Simulation summary

Calculations on hexagonal La$_2$O$_3$ (+2.25% biaxial strain in the (0001) plane) with PET-OMAD-S (machine-learned potential) (remark: doubtful: it relaxed to a cell whose proportions differ from the given one's by over 8%) yield an elastic strain energy of 14.55 meV atom⁻¹ and an average in-plane stress (σ$_{xx}$ + σ$_{yy}$)/2 (tensile > 0) of 5.616 GPa.

With PBEsol, we obtain for In$_2$AlP$_2$As (space group Imm2) (-3% uniaxial strain along [010], other dimensions held) a frequency of the lowest Γ-point optical mode (negative values denote imaginary frequencies) of 64.30 cm-1.

Calculations on Ge4S2SeTe (space group Pm) (+2% uniaxial strain along [100]) with rev-vdW-DF2 yield a longest Se–neighbour distance in the first coordination sphere of 2.619 angstrom and an average transverse strain of -0.566 %.

Calculations on NbZrSi$_2$O$_8$ (space group I$\bar{4}$m2) with SevenNet-0 (machine-learned potential) (remark: without LO-TO splitting) yield an ω$_{max}$(Γ) of 926 cm-1.

With PET-OMAD-S (machine-learned potential), we obtain for Al$_3$Ga$_3$N$_4$As$_2$ (space group Amm2) (at 10 GPa) an average volume per atom of 13.4 Å³ per atom.

Calculations on Y$_2$ScAlN$_4$ (space group R$\bar{3}$m) with PET-OMAD-S (machine-learned potential) (remark: without LO-TO splitting) yield an ω$_{max}$(Γ) of 653 cm-1.

Calculations on GaSb$_2$ (space group Pa$\bar{3}$) with optB88-vdW (remark: without LO-TO splitting) yield an ω$_{max}$(Γ) of 194 cm-1.

Calculations on CdMn$_2$ZnTe$_4$ (space group R3m) with PW91 yield a directionally averaged hole effective mass (harmonic mean) of 0.203 m₀ and a maximum site-projected spin moment of 4.715 μ_B.

Calculations on Mn$_2$Co$_4$SnSb (space group R$\bar{3}$m) with PBE (remark: doubtful) yield a near-Fermi-level density of states (DOS, window half-width ≈ 0.2 eV) of 0.251 states/eV per atom and a spin polarization around the Fermi energy of 86.30 %.

With SevenNet-l3i5 (machine-learned potential), we obtain for Mn$_2$CoO$_3$ (space group P$\bar{3}$m1) a stiffness matrix element C44 of 53.95 GPa, a maximum phonon frequency at Γ (simulation cell) of 397.4 cm-1, a Voigt-Reuss-Hill Poisson ratio ν$_{VRH}$ of 0.326, a polycrystalline P-wave velocity of 6.233 km/s, a S-wave velocity of the polycrystalline material of 3.169 km/s and an elastic Debye temperature θ$_D$ of 476.7 K.

With MACE-MPA-0 (machine-learned potential), we obtain for HfFe (space group P$\bar{6}$m2) an average volume per atom of 16.5 Å³ per atom.

Calculations on InAlN$_2$ (space group P3m1) (-1.5% uniaxial strain along [0001]) with GW (G0W0 from PBE) yield a calculated band gap of 1.52 eV. Experiment gives Al0.5In0.5N (alloy, wurtzite, P63mc) an optical gap of 2.56 eV (film, sputtered on sapphire, degenerate n-type 10^20-10^21 cm-3, Burstein-Moss shifted).